{"formula": "a-In₂O₃:O_i", "case": "site where it relaxes to a peroxide ion at charge 0, O bonded to In (2.16, 2.22 Å) and its partner O to In (2.11, 2.33, 2.53 Å), EF at the conduction band bottom, against ½O₂", "xc": "DD-PBE0", "remark": "a learned potential made the glass; not checked against measurements, and a related check on crystals missed; one site in one model", "E^f (q = -2) [eV]": -1.09}
{"formula": "amorphous 3:1:2 indium-gallium-zinc oxide", "case": "O atom (bonded to 1 In, 1 Ga and 2 Zn; 3.41 Å from the defect) at an O vacancy holding one H (charge -1; as H on metal; the missing O was bonded to 1 In and 2 Zn; nearest metals Zn at 1.8 Å, In at 1.9 Å, Zn at 1.9 Å, In at 3.1 Å and Ga at 3.5 Å)", "xc": "HSE06 on r²SCAN geometries", "remark": "such values missed their lab check; a learned potential made the glass; it may ionize in a larger cell; metals trap two of the electrons, and in HSE06 such forms are almost never as stable as charge +1; the sign means little, as η is near 1", "electric quadrupole coupling constant C_Q of the O-17 nucleus [MHz]": -2.25}
{"formula": "CuCl (110)", "case": "reaction Cu(acac)* → Cu vacancy + Cu(acac)(g) at a top Cu atom (originally bonded to 3 Cl), 1.60 nm^2 surface supercell", "xc": "RPBE//r²SCAN+rVV10", "remark": "not checked against measurements; the whole slab distorted, so it may not be the real surface", "ΔE_des of the etch product [eV]": 0.40}
{"formula": "rutile stannic oxide", "case": "Hg-on-Sn substitution (Hg_Sn), charge 0, spin 1, about D2h symmetry, nucleus: O with 2 Sn at 2.04 Å and 1 Hg at 2.13 Å, 2.13 Å from the atom with the most spin, mean of 2 alike", "xc": "hybrid DFT (HSE06)", "¹⁷O A_iso [MHz]": -36.4, "A_dip(¹⁷O) (A∥ = A_iso + 2A_dip) [MHz]": -17.6, "¹⁷O quadrupolar coupling constant CQ [MHz]": 8.53, "asymmetry parameter η": 0.57, "Voronoi spin population of the atom [electrons]": 0.206, "PAW-sphere s spin population of the atom [electrons]": 0.010}
{"formula": "gaseous Ni(iPr-amd)", "case": "name: (N,N'-diisopropylacetamidinato)nickel", "xc": "G0W0@ωB97X-D3(BJ)//ωB97X-D3(BJ)", "remark": "not checked against measurements", "binding energy of the occupied level numbered 31 from the HOMO, degenerate sets counted once [eV]": 18.5, "binding energy of the occupied level numbered 32 from the HOMO, degenerate sets counted once [eV]": 19.8, "binding energy of the occupied level numbered 33 from the HOMO, degenerate sets counted once [eV]": 22.1, "binding energy of the occupied level numbered 34 from the HOMO, degenerate sets counted once [eV]": 23.0, "binding energy of the occupied level numbered 35 from the HOMO, degenerate sets counted once [eV]": 23.1, "binding energy of the occupied level numbered 36 from the HOMO, degenerate sets counted once [eV]": 24.6}
{"formula": "(NH₂ + H)/Si(100)-(2×1) with one pair on every dimer and all pairs oriented alike along the row", "case": "band of the antisymmetric N-H stretch of NH2 bonded to Si (the lower in wavenumber of 2 such; one mode per cell) at the reacting site after the step N-H* + MoO2Cl2 → N-MoO2Cl* + HCl, supercell cross-section 1.2 nm²", "xc": "DFT (PBEsol)", "remark": "not checked against measurements; the product may have lower forms", "surface-normal component of the infrared intensity per cell [km/mol]": 2.5}
{"formula": "Nb₄N₃", "sg": "I4/mmm", "case": "Fe impurity, Δμi ≤ 0 and vacancy E_f ≥ 0 as the only bounds on the rich limits, no limits from other compounds", "xc": "RPBE on r²SCAN geometries", "remark": "the same calculation in r2SCAN missed its lab check", "equilibrium Ea for Nb-vacancy-assisted diffusion from the ground-state site, Nb-rich [eV]": 4.39, "equilibrium activation energy for diffusion by the Nb vacancy mechanism, relative to its most stable site (N-rich limit) [eV]": 3.02}
{"formula": "a free-standing (101) film of 8 cation layers cut from monoclinic (P21/c) HfO2", "case": "with 3 H2O taken up on each face per 41 Å² cell", "xc": "PBEsol on r²SCAN+rVV10 geometries", "remark": "not checked against measurements", "energy above the monoclinic bulk (space group P21/c), with H₂O referenced to the free molecule at 0 K [meV per cation]": -13.5}
{"formula": "tantalum arsenide", "sg": "I4₁md", "case": "freestanding 0.59-nm-thick (001)-oriented thin film, 4 atomic planes, different top and bottom terminations (top: Ta), ordered array of 8.4 N adatoms per nm² on the upper surface", "xc": "PBEsol on rescaled r²SCAN geometries", "density of states at the Fermi energy per conductor atom [states/(eV atom)]": 1.07}
{"formula": "amorphous 3:2:1 indium-gallium-zinc oxide", "case": "O atom (neighbours Ga at 1.96 Å (which has 5 O), In at 2.02 Å (5 O), In at 2.09 Å (6 O)), defect-free, melt-quenched sample 1, broadened by 1 eV, energy scale aligned to the experimental peak of ZnO", "xc": "r²SCAN with half a core hole", "remark": "not checked against measurements; a learned potential made the glass", "oxygen K-edge photoabsorption cross section at peak 1 of 3 [Mb]": 0.72, "O K-edge XAS peak cross-section (peak 2 of 3) [Mb]": 0.81, "O K-edge absorption cross section at the 3rd of 3 peaks [Mb]": 0.95}
{"formula": "glassy GeO₂", "case": "reaction Ge-O + NH3 → Ge-NH2 + H-O of one molecule with one Ge-O bond, in the product, at one 1.76 Å Ge–O bond picked for a low product, with the attacked Ge bonded to 4 O, and the leaving O to 2 Ge at 142° to the bond", "xc": "r²SCAN+rVV10", "remark": "a learned potential made the glass", "q_Bader(attacked Ge) [e]": 2.41, "Bader charge on the leaving O atom [e]": -1.27, "Bader charge on the N atom of the molecule [e]": -1.39, "QTAIM charge of the transferred H atom [e]": 0.64}
{"formula": "glassy Y₂Si₂O₇", "case": "one H2O molecule", "xc": "rev-vdW-DF2 on r²SCAN+rVV10 geometries", "remark": "not checked against measurements; a learned potential made the glass; for the intact gas, which may also react with the glass", "E_sol (most stable site, vs. free gas, < 0 if bound, median of 5 cells) [eV]": -1.06}